Simulation summary

When Fe$_{3}$Co$_{4}$Ge (#123) (at 4 gigapascals) is calculated with r²SCAN, the frequency of the lowest Γ-point optical mode (negative values denote imaginary frequencies) is 163.0 cm⁻¹.
When ordered Sn$_{0.125}$Ge$_{0.125}$Si$_{0.75}$ (#111) (-2.4% (001) biaxial strain) is calculated with GFN1-xTB (tight binding), the frequency of the lowest Γ-point optical mode (negative values denote imaginary frequencies) is 52.64 cm⁻¹.